Calculated properties

Crystal & Space group & System & Theory & Remark & Result \\
\hline
Cu$_2$LaBaGe$_2$ & P$\bar{3}$m1, No. 164 & - & r2SCAN & - & enthalpy of formation -0.59 eV per atom \\
NbTa$_2$MoC$_4$ & Pmmm, No. 47 & - & HISS & - & mean density of states in a window of roughly ±0.2 eV centred on E$_F$ 0.320 states/eV per atom \\
BaAu2P4 & Fddd & -1% biaxial strain in the (010) plane & HSE06 & without LO-TO splitting & maximum zone-center phonon frequency (no LO-TO splitting) 470 cm-1 \\
NaKPH & P3m1, No. 156 & - & vdW-DF2 & - & computed lowest direct band-gap energy E$_{dir}$ 1.150 eV \\